Simulation summary

| crystal | symmetry | functional | calculated VBM–CBM gap [eV] |
|---|---|---|---|
| ordered Mg₀.₄Zn₀.₆Se₀.₂S₀.₈ | I4̄m2, tetragonal | HSE06 | 3.53 |